Simulation summary

[r²SCAN-D4//ωB97X-D3(BJ)] gas-phase dissociative electron attachment e⁻ + ZnEt(NHMe) → Zn(NHMe) + C2H5⁻ (remark: not checked against measurements): 0 K thermochemical threshold energy = 3.15 eV
[a collision-limit estimate on r²SCAN-D4//PBE0-D3(BJ)] the gas-phase reaction TaF5 → TaF4 + F (remark: not checked against measurements): log10(k∞,max/s⁻¹) at 200 °C = -46.8, log10(k∞,max/s⁻¹) at 300 °C = -35.5, log10(k∞,max/s⁻¹) at 400 °C = -27.6
[r²SCAN+rVV10//rev-vdW-DF2] elementary step CH2CH* + * → CH2* + CH* on Ir(211) (remark: not checked against measurements): reaction energy with each species adsorbed separately = -0.26 eV
[harmonic transition-state theory on RPBE//rev-vdW-DF2] TiCl4* → TiCl3* + Cl* on the Si-terminated C54-TiSi2(111) surface (remark: the reactant is unbound in this method, so this means little): lg(k_fwd/s⁻¹) at 200 °C = 13.0, lg(k_fwd/s⁻¹) at 300 °C = 13.1, lg(k_fwd/s⁻¹) at 400 °C = 13.1
[transition-state theory on HSE06-D3(BJ)//r²SCAN+rVV10 with a ωB97M-V cluster correction] Ge(110) with a monolayer of H (one on each outermost Ge atom), etch step (*Ge)(*GeH)2GeH + HF(g) + H2O(g) → (*Ge)(*GeH)GeHF + *GeH2 + H2O(g) (HF breaking the Ge-Ge chain bond, with H2O as the proton's relay), simulation cell of 1.36 nm² (remark: r2SCAN+rVV10 missed its lab check on barriers; a lower path may exist): log10 of the rate constant in s⁻¹ for reaction from the adsorbed state at 25 °C = -27.6, log10 of the rate constant in s⁻¹ for reaction from the adsorbed state at 250 °C = -11.4, log10 of the rate constant in s⁻¹ for reaction from the adsorbed state at 600 °C = -2.8
[r²SCAN+rVV10 with HSE06 band edges] indium monoarsenide (InAs), Si_As center, chemical potentials referenced to the elemental phases (remark: not checked against measurements): formation energy for E_F in the middle of the band gap = 1.81 eV, favored charge state for the Fermi level at the gap center = -1 e
[HSE06-D3(BJ)//r²SCAN+rVV10] clean (101) surface of anatase TiO2, reaction Ti(hfac)* + Hhfac(g) → Ti(hfac)2* + H* (on O) at a top Ti atom (originally bonded to 5 O), surface area of 1.55 nm² per cell (remark: not checked against measurements; a state may be metastable; crowded by its periodic images): ligand-uptake reaction energy = -0.10 eV
[HSE06 (partly with r²SCAN force constants) + T-matrix and Boltzmann transport] β-Si3N4 (space group P63/m), Hf on Si's site, neutral, 1e20 defects/cm³, averaged over directions (remark: the same calculation in r2SCAN missed its lab check; this method makes the pure crystal's conductivity far too high): κ_L (300 K, defect mass perturbation only) = 69.1 W/(m·K), κ_L (300 K, defect IFC perturbation only) = 96.9 W/(m·K)
[HSE06] As dangling-bond defect (two Ga back bonds) in the near-interface region of the Al2O3/GaAs(001) stack with As-terminated GaAs, 0.7 Å into the GaAs from interface 1, the upper As-terminated (001) face of GaAs against Al2O3, total charge +1, reaction: As-H + H in a bond of the channel → bare As + H2 (remark: one path at one site in one model; the bonds that change differ from those named; an end point may not be fully relaxed; more than one step, with one saddle converged; the path dips below its start; the reactants have a lower arrangement; not checked against measurements): E_a,fwd = 0.66 eV
[r²SCAN+rVV10] Li/1T-PtS2 monolayer with one upper-face S monovacancy (one Li atom, no substrate), in its adsorbed configuration, reached from the upper face: QTAIM charge of Li = 0.91 e, atomic moment of lithium by Hirshfeld analysis = 0.01 Bohr magnetons, total magnetization = 1 Bohr magnetons, shortest Li-S distance = 2.57 Å, shortest Li-Pt distance = 2.69 Å
[r2SCAN] gallium mononitride (GaN), migration of the germanium interstitial, path: the lowest for long-range travel within one plane, charge +2 (remark: not checked against measurements): migration energy ΔE_m = 0.77 eV
[HSE06] m-hafnium(IV) oxide, H_i–Va_O pair, charge -2, spin 1/2, on the O site with 4 Hf at a mean 2.20 Å, about C1 symmetry, nucleus: Hf with 6 O at 2.09 to 2.27 Å, with the most spin (remark: hardly checked against measurements for such a metal; the orbital term is left out, and may be large; the isotropic part lacks core polarization): ¹⁷⁷Hf A-tensor eigenvalue of smallest magnitude = -9.99 MHz, ¹⁷⁷Hf A-tensor eigenvalue of intermediate magnitude = -17.4 MHz, ¹⁷⁷Hf A-tensor eigenvalue of largest magnitude = -30.5 MHz